Q: What does BEEF-vdW give for Nb₃Ta₅(110) in P4/mmm, tetragonal (film thickness 11.6 Å) (remark: doubtful: it includes the strain energy of another functional's geometry)?
A: The surface energy σ is 2.41 J/m².

Task: estimate the PET-OMat-S (machine-learned potential) result for the (110) surface of CaPtAs in Pmc21 (7.8 Å film).
Answer: surface energy σ 0.90 J/m²

Q: What does PBEsol give for a (11-20) film of BaYZn2Ge2 (about 8 Å thick (on the ordered crystal's own axes), with Cd for the outermost Zn)?
A: The average DOS within approximately ±0.2 eV of the Fermi level is 0.750 states/eV per atom.

Task: estimate the PBEsol result for PbS₂Sn(10-10) in P-3m1, trigonal (film thickness 4.7 Å).
Answer: surface energy σ 0.30 J/m²

Task: estimate the PET-OMat-S (machine-learned potential) result for I replacing Se (I(Se)) (next to 3 Zr) in PtSe₂Te₂Zr in P3m1, trigonal (1/8 substitution) (remark: doubtful: it includes the strain energy of another functional's geometry).
Answer: substitution energy E_sub 0.47 eV

Task: estimate the AM05 result for LaSc₂Y₂(101) in P4/mbm, tetragonal (film thickness 11.5 Å).
Answer: average DOS within approximately ±0.2 eV of the Fermi level 1.723 states/eV per atom

Task: estimate the WC result for Se₄Ti₃ in P6₃/m, hexagonal.
Answer: average DOS within approximately ±0.4 eV of the Fermi level 0.625 states/eV per atom

Q: What does r2SCAN give for Hg replacing Zn (Hg(Zn)) (site 3 of 3) in Cd₃S₄Te₂Zn₃ in P3m1, trigonal (1/12 substitution)?
A: The lattice parameter a is 4.174 Å, the unit-cell parameter c is 20.41 Å, the avg. dopant–NN distance (4 neighbors) is 2.692 Å and the volumetric strain based on volume per atom is 1.042 %.

Task: estimate the r2SCAN result for a neutral Si vacancy (V(Si)) (site 8 of 8) in CSi₈Sn in P1, triclinic (30-atom simulation cell) (remark: doubtful: the result may have an error that comes from the set-up or the analysis).
Answer: mean outward displacement of first-shell atoms from the defect site 0.344 Å

Task: estimate the HSE06 result for SiSn(100) in Pmna, orthorhombic (film thickness: 4.2 Å, termination: H) (remark: doubtful: it includes the strain energy of another functional's geometry).
Answer: surface energy γ relative to the bulk crystal and gas-phase H₂ 0.188 J/m²

Task: estimate the r2SCAN+D3(BJ) result for HfNbS₂Te₂ in Cm, monoclinic.
Answer: volume per atom 24.8 Å3/atom

Task: estimate the r2SCAN result for the (010) surface of SrPdNiGa5 in Imm2 (7.1 Å film).
Answer: electron work function 3.87 eV

Q: What does PBEsol give for a neutral N interstitial in Sc8C3Se3O in R-3m (30-atom cell, from the pure elements)?
A: The defect formation energy is -3.21 eV.

Task: estimate the r2SCAN+rVV10 result for Li replacing Cu (Li(Cu)) in Cu₂LaO₄Sb₂Se₂ in I4/mmm, tetragonal (1/8 substitution).
Answer: lattice parameter a 3.848 Å, unit-cell parameter c 24.69 Å, avg. dopant–NN distance (8 neighbors) 2.602 Å and volumetric strain based on volume per atom 0.103 %

Task: estimate the HSE06 result for Sn replacing As (Sn(As)) in AsFe₂PSr in I4mm, tetragonal (1/5 substitution).
Answer: average DOS within approximately ±0.4 eV of the Fermi level 0.292 states/eV per atom

Q: What does RS-DDH give for a neutral As-on-P antisite (site 6 of 6) in Ga7P6As in Cm (28-atom cell)?
A: The calculated maximum bandgap in the neighbourhood of the Fermi energy is 1.986 eV and the calculated energy gap between occupied and unoccupied states is 1.986 eV.

Q: What does PBEsol give for AuPSr in P-6m2, hexagonal?
A: The frequency of the lowest Γ-point optical mode (negative values denote imaginary frequencies) is 48.32 cm⁻¹.

Q: What does r2SCAN give for Mg₂SSe(100) in Pmmn, orthorhombic (film thickness 9.4 Å)?
A: The electron affinity (EA) is 3.43 eV.

Task: estimate the LDA result for AgS₂(001) in Pa-3, cubic (film thickness 15.3 Å).
Answer: average DOS within approximately ±0.2 eV of the Fermi level 0.494 states/eV per atom

Q: What does PET-MAD-S 1.6 (machine-learned potential) give for Mg4Au2Sn in R-3m?
A: The Hill shear modulus is 20.49 GPa, the VRH-averaged elastic modulus E is 55.38 GPa, the stiffness matrix element C11 is 102.0 GPa, the stiffness matrix element C12 is 60.43 GPa, the stiffness matrix element C13 is 41.78 GPa and the stiffness matrix element C33 is 78.94 GPa.

Task: estimate the HSE03 result for Au₃CoNi₂Sn₆(100) in C2/m, monoclinic (film thickness 6.3 Å).
Answer: electron work function 4.58 eV

Q: What does PBEsol give for Ge₄S₂Se₃Sn(11-20) in R3m, rhombohedral (film thickness 3.9 Å)?
A: The surface energy σ is 0.24 J/m².

Q: What does r2SCAN give for N substituting for C in Ge6Si3C in I-4m2 (1 in 5)?
A: The average DOS within approximately ±0.4 eV of the Fermi level is 0.087 states/eV per atom.

Task: estimate the optB88-vdW result for AlNb₂Ru₂ in C2/m, monoclinic.
Answer: average DOS within approximately ±0.4 eV of the Fermi level 0.855 states/eV per atom